Q: What does r2SCAN meta-GGA give for Ni3Pt (Imm2, orthorhombic)?
A: The calculated density is 12.8 g/cm^3.

Task: estimate the r2SCAN meta-GGA result for MgIn5 (Cmmm) (remark: elastically unstable).
Answer: calculated density 6.63 g/cm^3

Task: estimate the r2SCAN meta-GGA result for TiFe4Si2 (P42/mnm).
Answer: calculated density 6.13 g/cm^3

Q: What does r2SCAN meta-GGA give for Ag2PdF7 (C2/c)?
A: The calculated density is 4.95 g/cm^3.

Task: estimate the r2SCAN meta-GGA result for SrO2 (Pnma, orthorhombic) (remark: elastically unstable).
Answer: calculated density 4.36 g/cm^3
Experiment gives SrO2 (tetragonal, I4/mmm) a density of 4.7 g/cm³.

Q: What does r2SCAN meta-GGA give for Ru2P (P-62m, hexagonal) (remark: elastically unstable)?
A: The calculated density is 9.80 g/cm^3.
Experiment gives Ru2P (Pnma) a density of 9.855 g/cm³ (x-ray).

Q: What does r²SCAN+U give for BaLaBiFeO6 (Cm, monoclinic)?
A: The calculated density is 7.39 g/cm^3.

Task: estimate the r²SCAN+U result for GaCrVO6 (P42nm).
Answer: calculated density 5.13 g/cm^3

Task: estimate the r2SCAN meta-GGA result for AgMnS2 (C2/m, monoclinic) (remark: elastically unstable).
Answer: calculated density 4.79 g/cm^3

Task: estimate the r2SCAN meta-GGA result for CaSn2S3 (I4/mmm).
Answer: calculated density 4.27 g/cm^3

Q: What does r2SCAN meta-GGA give for Yb2ScNbO6 (Fm-3m, cubic)?
A: The calculated density is 7.52 g/cm^3.

Task: estimate the r2SCAN meta-GGA result for Y3Ni11Ge4 (P63/mmc).
Answer: calculated density 7.94 g/cm^3